Computed values

compound & space group & system & method & remark & result \\
\hline
Ga7AlAs8 & F-43m & interstitial Si, an ordered alloy & HSE06 & a lower state may be missing; spin-orbit coupling matters here, and is left out; this method missed its lab check & transition level above valence band (+2/0) 0.91 eV; transition level below conduction band (+2/0) 0.58 eV \\
β-trisilicon tetranitride & - & Tc$_{Si}$ center, net spin 1 μB at charge +2 and 2 μB at charge +1 & DD-r2SCAN & - & transition level above valence band (+2/+1) 0.55 eV; transition level below conduction band (+2/+1) 6.41 eV \\
wurtzite ZnO & P63mc & N on O's site next to interstitial Li, in its lowest form at each charge & HSE06 & not checked against measurements & transition level above valence band (+1/0) 0.83 eV; pressure coefficient of the transition level's height above the valence band (+1/0) -11 meV/GPa; pressure coefficient of the transition level's depth below the conduction band (+1/0) 27 meV/GPa \\
monoclinic hafnium dioxide & No. 14 & Sn$_{Hf}$-Ta$_{Hf}$ complex, net spin 1 μB at charge -2 and 2 μB at charge -3 & DD-r2SCAN & the pair isn't bound at some charges & transition level above valence band (-2/-3) 5.99 eV; transition level below conduction band (-2/-3) 0.59 eV \\